Formula	System	Method	Remark	Harm. freq. [1/cm]
α-cristobalite SiO2(101) with 4.9 single silanols per nm²	band of the O-H stretch of hydrogen-bonded OH bonded to Si (one mode per cell) at the reacting site after the step In-O-H* + HfCl4 → In-O-HfCl3* + HCl (earlier: InMe3 binds at O-H and loses Me as CH4, then H2O replaces the grafted group's Me with OH, releasing CH4 (twice)), 1.6 nm² cell	PBEsol	such values missed their lab check in r2SCAN+rVV10; another conformer than in r2SCAN+rVV10; the product may have lower forms	2906